DD-PBE0 gives H_O (one H on an O site) in amorphous InGaZnO4 (remark: a learned potential made the glass; not checked against measurements; leaves out levels buried in the valence band; some of its traps are shallow in r2SCAN, and may ionise in a larger cell) a standard deviation among sites of the filled Kohn-Sham defect level, charge state -1 of 0.45 eV.